First-principles data

rutile titanium dioxide (space group #136), hydrogen-aluminum pair (H(i)–Al(Ti)), charge +1, spin 1/2, about C1 symmetry, nucleus: H with 1 O at 0.98 Å, part of the defect, 2.89 Å from the atom with the most spin by PBEsol on HSE06 geometries => isotropic hyperfine constant a of the ¹H nucleus 0.61 MHz, T(¹H) (A∥ = A_iso + 2T) 1.69 MHz, ∫(ρ↑ − ρ↓) dV over the atom's Voronoi cell 0.000 electrons
HfO2 (space group Pca21), La on Hf's site next to interstitial H, charge +1, spin 1/2, about C1 symmetry, nucleus: H with 1 O at 0.97 Å, 2 Hf at 2.40 to 2.43 Å and 1 La at 2.87 Å, part of the defect, 3.94 Å from the atom with the most spin by PBEsol on HSE06 geometries (remark: a lower, rearranged state exists; the electron may be partly the host's own) => isotropic hyperfine constant a of the ¹H nucleus -0.26 MHz, T(¹H) (A∥ = A_iso + 2T) 0.76 MHz, ∫(ρ↑ − ρ↓) dV over the atom's Voronoi cell 0.000 electrons